According to rev-vdW-DF2//r²SCAN+rVV10, a full inhibitor layer of 1,2-ethanedithiol (bound by ethanedithiol + NH2* → C2H5S2* + NH3) on amorphous Si3N4, surface groups: 4.3 NH2/nm² + 4.3 NH/nm² (1.16 nm² cell, 3.4 molecules per nm²) (remark: r2SCAN+rVV10 missed its lab check on layers' densities and losses; one patch of a glass that a learned potential made; the slab has a lower form; this layer may not form) has an average energy change of the reaction per molecule of -0.32 eV and an energy change on re-adsorption of the most loosely bound inhibitor molecule of -0.32 eV.
At the HSE06-D3(BJ)//r²SCAN+rVV10 level, a full inhibitor layer of butylphosphonic acid (bound by BuPO3H2 + OH* → PC4H10O3* + H2O) on hydroxylated (-111) surface of monoclinic ZrO2, with 4.5 bridging OH groups per nm² (1.33 nm² cell, 4.5 molecules per nm²) (remark: r2SCAN+rVV10 missed its lab check on layers' densities and losses) shows an average energy change of the reaction per molecule of -1.98 eV and an energy change on re-adsorption of the most loosely bound inhibitor molecule of -1.88 eV.
According to optB88-vdW//r²SCAN+rVV10, a full inhibitor layer of butanethiol (bound by BuSH + Cl* → C4H9S* + HCl) on Cl/Si(100)-(2×1) at one Cl per dimer atom (1.18 nm² cell, 6.8 molecules per nm²) (remark: r2SCAN+rVV10 missed its lab check on layers' densities and losses; the full layer is unfavourable at 200 °C and 100 Pa; this layer may not form) has an average energy change of the reaction per molecule of 0.04 eV and an energy change on re-adsorption of the most loosely bound inhibitor molecule of -0.04 eV.
According to optB88-vdW//r²SCAN+rVV10, a full inhibitor layer of pinacolborane (bound by HBpin + H* → BC6H12O2* + H2) on amorphous Al2O3 with 7.2×10¹⁴ OH/cm² (1.11 nm² cell, 2.7 molecules per nm²) (remark: r2SCAN+rVV10 missed its lab check on layers' densities and losses; one patch of a glass that a learned potential made; the slab has a lower form) has an average energy change of the reaction per molecule of -1.82 eV and an energy change on re-adsorption of the most loosely bound inhibitor molecule of -1.67 eV.